Crystal; Space group; Case; Functional; Result
Rh3TlPbTe2; R-3m; -; r2SCAN; volume 21.7 Å³/atom
monoclinic LiBe6H13; P21; -; r2SCAN; net moment 0.00 μB/atom
monoclinic Sr4Lu6O13; P21/m; -; r²SCANh; "theoretical least direct gap 4.81 eV; density 8.16 g/cm³; energy above competing phases 26 meV/atom"
Gd2O2Se; P-3m1; -; r2SCAN; energy of formation -3.34 eV/atom
triclinic Hg2CdO2(SO4); P-1; -; r2SCAN; net moment 0.00 μB/atom
tetragonal Tl2MgSnTe4; I-42m; -; HSEsol; energy of formation -0.48 eV/atom
hexagonal SrBe3O4; P-62c; -; a learned potential, harmonic, on a structure that the potential relaxed and DFT didn't; "lowest optical phonon at Γ (negative if imaginary) by a learned potential 99 cm⁻¹; highest phonon at Γ without the LO shift by a learned potential 1019 cm⁻¹; lowest phonon among the waves that double the cell (negative if imaginary) by a learned potential 64 cm⁻¹; most imaginary phonon (negative, or 0 if there is none) by a learned potential 0 cm⁻¹; top of the phonon spectrum by a learned potential 1135 cm⁻¹; mean phonon frequency by a learned potential 535 cm⁻¹"
tetragonal LiVO2F2; I41md; -; r²SCAN+rVV10; energy above competing phases 29 meV/atom
orthorhombic MgHfTe3; Fddd; -; r²SCAN+rVV10; energy of formation -0.89 eV/atom
monoclinic Na2HfSe3; C2/m; -; HSE06; theoretical least direct gap 2.60 eV
Cr2Se2Br; Pnma; -; r2SCAN; "largest atomic moment 3.52 μB; magnetisation 0.73 T; lead of parallel spins over the best other order 8 meV per magnetic atom"
BaZn2P2; I4/mmm; start: HSE06; G₀W₀@HSE06; "least direct gap by G0W0 from HSE06 1.25 eV; excess of the least direct gap over the band gap by G0W0 from HSE06 0.42 eV"
NdAgAs2; P4/nmm; -; PBE; energy of formation -0.77 eV/atom
orthorhombic Sr3In2As4; Pnnm; -; HSE06; theoretical least direct gap 0.80 eV
monoclinic Na2CaO2; C2/c; -; r2SCAN; net moment 0.00 μB/atom
orthorhombic LuFeGa; Ama2; -; r2SCAN; "spin polarisation of a current along its best direction 0.0 %; largest altermagnetic splitting 0.00 eV; mean altermagnetic splitting 0.000 eV; lead of the best altermagnetic order over the best other -5.3 meV per magnetic atom"
orthorhombic Cd3BeS4; Cmcm; -; r²SCAN+rVV10; "density 4.32 g/cm³; energy above competing phases 71 meV/atom; cohesive energy 3.35 eV/atom"
CsHfTaO5; C2/m; -; r2SCAN; energy of formation -3.18 eV/atom
monoclinic Fr5Co2O7; Pc; -; r²SCAN+U; volume 25.5 Å³/atom
Mg5Be2B13; R-3m; -; PBE; "shear modulus 125 GPa; Young's modulus 294 GPa"
cubic FeTeSe; P213; non-spin-polarized; r2SCAN; energy of formation -0.12 eV/atom
tetragonal MnVO4; I41md; -; r2SCAN; "largest atomic moment 2.63 μB; magnetisation 0.82 T; size of the spin polarisation at Fermi level 100 %; lead of parallel spins over the best other order 14 meV per magnetic atom"
monoclinic FeOs2O6; C2; -; r²SCAN+U; net moment 0.45 μB/atom
vacancy-ordered double perovskite K2PdCl6; -; -; G0W0 with spin-orbit coupling; theoretical band gap 3.26 eV
orthorhombic perovskite NaCoF3; -; -; r2SCAN; energy of formation -2.56 eV/atom
hexagonal Y3RhSi5; P-62m; -; the learned potential PET-MAD, at its own relaxed structure and not DFT's; "volume in a learned potential, at its own relaxed structure 18.51 Å³ per atom; formation energy in a learned potential, at its own relaxed structures -0.723 eV per atom; energy above rivals in a learned potential, at its own relaxed structures 164 meV per atom"
monoclinic La4N2Te3; C2/m; -; r²SCANh; net moment 0.00 μB/atom
trigonal Ba2SrBr6; P-3; -; r²SCAN+rVV10; volume 33.2 Å³/atom
KBeP; P63/mmc; -; r²SCAN+rVV10; "density 2.13 g/cm³; energy above competing phases 25 meV/atom; cohesive energy 3.35 eV/atom"
triclinic Ra2BaUO6; P1; -; r2SCAN; energy above competing phases 40 meV/atom
orthorhombic FeF4; Cmcm; -; r²SCAN+U; volume 14.8 Å³/atom
cubic Cs3TlCl6; F-43m; -; r2SCAN; volume 37.3 Å³/atom